DFT results

Within r2SCAN+U, K2FeC2O6 [No. 12] is found to have a conduction-band density-of-states effective mass of 7.1 m₀, an electron effective density of states (Nc) at 300 K of 4.7e+20 per cm³, a ΔE to next CB (same spin) of 0.06 eV, a hole eff. mass of 7.2 m₀, a valence band DOS mass of 8.5 m₀ and a VB effective density of states at 300 K of 6.2e+20 per cm³.